First-principles data

Boltzmann equation in r²SCAN gives MgTi(BO3)2 [R-3] a r2SCAN BTE coherent share of κ_lat at room temperature of 2.46 %, a κph anisotropy ratio (max/min, 300 K, r2SCAN-BTE) of 1.48, a lattice thermal conductivity along the least conductive direction at room temperature (BTE, r2SCAN) of 10.00 W/(m K), a ⟨Γ/ω⟩ (phonon BTE, r2SCAN, 300 K) of 0.97 % and an average lattice thermal conductivity at room temperature (r2SCAN) of 13.23 W/(m K). Boltzmann equation in r²SCAN+rVV10 predicts that HfGeTe3 [Pnma] has a r2SCAN BTE coherent share of κ_lat at room temperature of 5.20 % and a ⟨Γ/ω⟩ (phonon BTE, r2SCAN, 300 K) of 2.23 %.